Computed values

rhombohedral AlLaO3; r²SCAN+rVV10; density: 6.56 g/cm³; energy above competing phases: -104 meV/atom; cohesive energy: 7.00 eV/atom [experiment: density 6.532 g/cm³ (perovskite, from unit-cell volume)]
Ta2Bi2CaO9 (I4/mmm, #139); G0W0 with spin-orbit coupling; theoretical band gap: 3.15 eV
In3AsSe6 (P-1, #2); r²SCAN+rVV10; lattice thermal conductivity in its best direction at 300 K by the Boltzmann equation in r2SCAN: 1.34 W/(m K)
ScO3H3 (R-3, #148); r2SCAN; shear modulus: 52 GPa; Young's modulus: 127 GPa
BeCd4Se5 (I-4, #82); r²SCAN+rVV10; magnetic moment: 0.00 μB/atom
W3Sc2O12 (Pbcn, #60); r²SCANh; static dielectric constant: 7.2
Hf4MgN5(101) (C2/m, #12); r2SCAN; surface energy: 1.60 J/m2
BaB6 (Pm-3m, #221); r2SCAN; density: 4.30 g/cm³; energy above competing phases: -484 meV/atom; states at Fermi level: 0.02 per eV per atom [experiment: density 4.36 g/cm³ (cubic, 289 K)]
pyrochlore Hf2Y2O7(211); r2SCAN; surface energy: 1.83 J/m2
Au2TeSe2 (C2/m); r²SCAN+rVV10; volume: 22.8 Å³/atom
GaMnBaF7 (C2/c, #15); r²SCAN+U; formation energy: -3.37 eV/atom
In5Sc3O12 (Ia-3d, #230); HSE06; theoretical band gap: 3.30 eV